First-principles data

compound & symmetry & case & method & remark & result & experiment \\
\hline
ScTaCo2Bi2 & Pmn21 & (010) surface, 8.6 Å film & HSE06 & - & electron affinity 3.81 eV & - \\
platinum palladium silicide PtPdSi4 & #166 & (11-20) facet, 6.1 Å film & r2SCAN & - & calculated band gap 0.00 eV & - \\
Ti5C4N & #166 & point defect Cl_C (site 2 of 2), 1 in 16 & r2SCAN & - & lattice constant a 3.069 Å; lattice constant c 37.66 Å; mean distance from the doped site to its 6 nearest neighbours 2.350 Å; change in volume per atom 2.392 % & - \\
potassium hexafluoroplatinate(V) & #166 & (11-20) facet, 11.4 Å film & r²SCAN+D3(BJ)+SOC & - & work function 8.39 eV & - \\
indium gallium phosphide InGa6P7 & #1 & - & LDA & - & calculated widest gap near the Fermi level 1.307 eV; calculated gap between filled and empty levels 1.307 eV & - \\
ordered Ba0.8Sr0.2Au (110) surface & #123 & 5.5 Å film & HSE06 & doubtful: it includes the strain energy of another functional's geometry & surface energy 0.40 J/m2 & - \\
magnesium telluride & #136 & - & HSE06 & - & lattice constant a 7.798 Å; lattice constant c 4.627 Å; density 3.587 g/cm³; mean distance to the nearest neighbour 2.780 Å; mean distance from Te to its 4 nearest neighbours 2.797 Å & MgTe (wurtzite, P63mc): density 3.85 g/cm³ \\
clinoenstatite-type magnesium metagermanate & - & point defect B_Ge, 12.5% B & HSE06 & - & lattice constant a 9.509 Å; lattice constant b 8.965 Å; lattice constant c 5.109 Å; mean distance from the doped site to its 4 nearest neighbours 1.501 Å; change in volume per atom -2.256 % & - \\
intermetallic Rh3Pt (110) surface & #123 & 5.7 Å film & PBEsol & - & surface energy 2.58 J/m2 & - \\
Cu2SiS3 & - & (010) film, about 11 Å thick (on the ordered crystal's own axes), with Te for the outermost S & PBEsol & - & mean distance to the nearest neighbour 2.207 Å; height between the outermost atoms 10.08 Å; distance from a replaced site to the nearest atom of the rest of the film 2.482 Å & - \\
ordered GaTe0.5Se0.5 & #12 & freestanding sheet, 1 layer & rVV10 & - & formation energy -0.36 eV/atom & - \\
titanium indium nitride Ti3InN & #166 & point defect B_N, 1 in 7 & SevenNet-l3i5 (machine-learned potential) & - & substitution energy 2.83 eV & - \\
ordered Ba0.5Sr0.5AgTeF & #99 & point defect S_F, 1 in 8 & LDA & doubtful: it includes the strain energy of another functional's geometry & substitution energy 5.10 eV & - \\
iridium platinum germanide Ir3PtGe4 & #6 & point defect Al_Ge (next to 4 Ir and 2 Pt), 1 in 16 & HSE06 & - & substitution energy -0.50 eV & - \\
Si6C & #160 & point defect Al_C (site 1 of 2), 1 in 8 & r2SCAN & - & substitution energy -0.78 eV & - \\
NpAs2 & P4/nmm & neutral Np vacancy, 24-atom cell & HSE06 & doubtful & net spin moment of the cell 20.5 μB & - \\
Hg4Zn2Se3Te3 & #156 & point defect Cu_Zn (next to 4 Se), 1 in 6 & PBEsol & - & substitution energy 1.26 eV & - \\
La4CoCl5 & C2/m & (100) surface, 16.0 Å film & r2SCAN & - & ionization potential 2.59 eV & - \\
calcium dioxide & #71 & - & HSE06 & - & bulk modulus 98 GPa & - \\
intermetallic IrCo3 (11-20) surface & #187 & 6.4 Å film & PBEsol & - & mean distance to the nearest neighbour 2.403 Å; distance between the film's outermost nuclei 5.092 Å; shortest distance between two atoms 2.293 Å & - \\
ordered Sn0.1Ge0.3Si0.6 & #160 & point defect P_Si (site 6 of 6), 1 in 42 & MACE-MPA-0 (machine-learned potential) & doubtful & substitution energy 0.11 eV & - \\
intermetallic TiFeIrIn & #216 & - & HSE06 & - & calculated band gap 1.11 eV & - \\
zirconium molybdenum carbide Zr2Mo2C3 & #160 & - & HSE06 & - & calculated band gap 0.00 eV & - \\
intermetallic ScZrCu4Ga2 (11-20) surface & #187 & 8.3 Å film & PET-MAD-S 1.6 (machine-learned potential) & - & surface energy 1.77 J/m2 & - \\
vanadium germanide V10Ge7 & #162 & point defect Sb_Ge (12-fold site), 1 in 14 & PBEsol & - & substitution energy 1.17 eV & - \\
ordered Zr0.5Ti0.5NiGe (11-20) surface & #160 & 6.0 Å film & MACE-MPA-0 (machine-learned potential) & - & surface energy 1.80 J/m2 & - \\
Ta2Nb4CN5 & #25 & - & r2SCAN & - & lattice constant a 2.872 Å; lattice constant b 2.968 Å; lattice constant c 15.39 Å & - \\
ordered W0.6Mo0.4S2 & #8 & freestanding sheet, 2 layers & HISS & doubtful & ionization potential 5.98 eV & - \\
intermetallic Y3IrPd2Al3 (10-10) surface & #189 & 18.1 Å film & PET-OMAD-S (machine-learned potential) & - & surface energy 1.33 J/m2 & - \\
CsSnFBr2 & #11 & - & PBEsol & doubtful & hole mass (harmonic mean over directions) 0.957 m_e & - \\
Sr2Mg6Sn3 & P-62m & (10-10) surface, 14.9 Å film & vdW-DF2 & doubtful: it includes the strain energy of another functional's geometry & surface energy 0.57 J/m2 & - \\
HfPt2S2Se4 & #12 & freestanding sheet, 1 layer & r²SCAN+D3(BJ) & - & hole mass (harmonic mean over directions) 0.880 m_e & - \\